Li5NCl2 (R-3m) was studied in HSE06, where its computed band-gap energy equals 3.08 eV. Within DD-r2SCANH, CaScAlSiO6 (P21/c) is found to have a computed band-gap energy of 8.81 eV.